Simulation summary

* rhombohedral Co₂PtCu₂ intermetallic in R3̄m, No. 166: SevenNet-0 (machine-learned potential) (remark: without LO-TO splitting) highest-frequency Γ mode without LO–TO splitting 244 cm⁻¹
* orthorhombic Ru₂RhAgAl₆ intermetallic in Amm2, No. 38: PET-OMat-S (machine-learned potential) (remark: without LO-TO splitting) highest-frequency Γ mode without LO–TO splitting 403 cm⁻¹
* RbMg3CdP3 in Pmm2: DFT-LDA (remark: without LO-TO splitting) highest-frequency Γ mode without LO–TO splitting 369 cm⁻¹
* tetragonal Cd₃InTa₂Pd₁₈ intermetallic in I4mm, No. 107: PET-OMAD-S (machine-learned potential) (remark: without LO-TO splitting) highest-frequency Γ mode without LO–TO splitting 225 cm⁻¹
* triclinic C₄H₁₂P₁₀S₈ in P1̄, No. 2, at 1 GPa: r2SCAN+D3(BJ) (remark: without LO-TO splitting) highest-frequency Γ mode without LO–TO splitting 2714 cm⁻¹
* monoclinic C₁₆H₈Br₂As₂O₂ in P2₁/c, No. 14: HSE06+D3 (remark: doubtful: the cells may differ in a second way, such as a distortion that only some of them made, so their differences needn't come from the stated change; without LO-TO splitting) highest-frequency Γ mode without LO–TO splitting 3735 cm⁻¹
* orthorhombic ordered Mg₀.₅Cd₀.₅GeO₂ in Pmm2, No. 25: rev-vdW-DF2 (remark: without LO-TO splitting) highest-frequency Γ mode without LO–TO splitting 647 cm⁻¹
* tetragonal lutetium orthoniobate in I4₁/amd, No. 141: MACE-MPA-0+D3(BJ) (machine-learned potential) (remark: without LO-TO splitting) highest-frequency Γ mode without LO–TO splitting 900 cm⁻¹